Simulation summary

witherite (barium carbonate) / r²SCAN+U ΔSCF, scaled to measurement / position of the lowest-energy 4f-5d absorption band of Eu(II) 2.91 eV / spectral position of the Eu(II) 5d-4f emission 2.29 eV